Calculations on N2 adsorbed on bare In0.5Ga0.5As(110) (coverage 0.69 per nm², intact) with r2SCAN+rVV10 (remark: the alloy is an ordered stand-in) yield a shortest nonbonded distance from adsorbate N to surface In of 2.86 Å and a largest change in N-N bond length on adsorption of 0.000 Å.